HSE06 at r2SCAN's lattice predicts that P on Ga's site in zinc-blende GaAs (F-43m) (charge +2, Td symmetry) has a ⟨d(P–As)⟩ (defect P, 4 neighbors, 64-site cell, 1 k-point) of 2.381 Å.